TaZr2TiN4 (Cmmm) by r2SCAN → formation enthalpy -1.67 eV atom⁻¹
La2AlIn3Te6 (Cm) by PBEsol → formation enthalpy -0.70 eV atom⁻¹
Cd4MgSeTe4 (R3m) by PBEsol → formation enthalpy -0.50 eV atom⁻¹
MnCdSe2 (R-3m), cell parameters taken from MnHgSe2 by PBEsol → magnetization M 0.66 Bohr magnetons per atom
KNa2Hg3SbP (R3m) by HSE06 → mean density of states in a window of roughly ±0.2 eV centred on E_F 0.358 states/eV per atom
Rb2AsPS4 (P1) by LDA → formation enthalpy -0.73 eV atom⁻¹
NiAsS (nickel arsenic sulfide) (Pmn21) by PBEsol → formation enthalpy -0.41 eV atom⁻¹
Li3H3N2 (Pm) by AFQMC → cohesive energy E_c 3.259 eV atom⁻¹
Ta2MoN3 (R32), +1% strain applied along the [0001] axis by PET-MAD-S 1.6 (machine-learned potential) → elastic strain energy 1.573 meV/atom, uniaxial stress σ (positive in tension) 4.695 GPa
MnSi2 (manganese disilicide) (P4/mmm) by r2SCAN (remark: doubtful: differences from other cells or methods may come from unequal k-meshes, smearings or other settings; without LO-TO splitting) → highest Γ-point phonon frequency 514 cm^-1
Mo2Ni4Al3Ga3 (I4/mmm) by PBEsol (remark: without LO-TO splitting) → highest Γ-point phonon frequency 337 cm^-1
InAl2P2Sb (P3m1) by PBEsol → lowest optical phonon frequency at Γ (imaginary shown as negative) 40.23 cm^-1